First-principles data

Ca3Al2Si2 [Immm], (010) surface, 11.1 Å film / HSE06 / work function 3.43 eV
monoclinic Br4Cs2ITl3 [Cm] / r2SCAN (remark: doubtful) / harmonic mean of the directional hole effective masses 1.160 m_0
tetragonal AlNaSe2 [I4/mcm], (100)-oriented surface, 11.3 Å film / HISS (remark: doubtful: it includes the strain energy of another functional's geometry) / surface energy σ 0.17 J m-2
tetragonal BaIn2Te4 [P4/nbm], (101)-oriented surface, 13.6 Å film / HSE12 / calculated smallest direct gap 2.085 eV
FeAlGe [P4/nmm], (001) surface, 5.5 Å film / PBEsol / surface energy σ 1.52 J m-2
rhombohedral Pd2Se3 [R-3c] / r2SCAN / volume per atom 20.4 Å³ per atom
monoclinic Ni5Pt2 [C2/m] / r2SCAN / total magnetic moment per atom 0.66 μB per atom
hexagonal AlAuHf [P-62m], (10-10)-oriented surface, 11.7 Å film / v2-sregTM / calculated Eg 0.00 eV
rhombohedral Al9CaSr4 [R-3m], point defect Ga_{Al} (site 1 of 3), 3.7% Ga / r²SCAN+SOC / electronic DOS in a window of about ±0.4 eV centered on the Fermi energy 0.412 states/eV per atom
monoclinic Cu4GeSe6Ti [Cm] / r2SCAN / volume per atom 21.6 Å³ per atom
tetragonal Ga5MnZr [P4/mmm], point defect Pb_{Ga} (12-fold site), 1 in 20 / SOGGA11 (remark: doubtful) / net spin magnetisation per cell 0.001 μB
cubic OsRuSiTi [F-43m] / MS-PBEl / volume per atom 13.4 Å³ per atom
In2Ga2PSb3 [P3m1], neutral P-on-In antisite (next to 4 Sb), 32-atom cell / r2SCAN / mean outward displacement of first-shell atoms from the defect site -0.054 Å / max. displacement of host atoms 0.077 Å
delafossite CuO2Y [R-3m], point defect Rh_{Cu}, 1 in 7 / DD-r²SCANH / calculated largest energy gap near the Fermi level 3.141 eV / calculated highest occupied to lowest unoccupied eigenvalue gap 3.141 eV / net spin magnetisation per cell 2 μB / maximum atom-resolved spin moment 1.445 μB [lab value: undoped CuO2Y (phase not stated): optical gap 3.5 eV]
orthorhombic HgSe (mercury selenide) [Pnma], two-dimensional (2D) nanosheet, 3 layers / HSE06+D3 / average nearest-neighbour interatomic distance 2.565 Å / out-of-plane distance between the outermost atoms 11.39 Å / average spacing between adjacent layers 4.360 Å
monoclinic Co2Ge2La2N [C2/m] / PBEsol / bulk modulus 104 GPa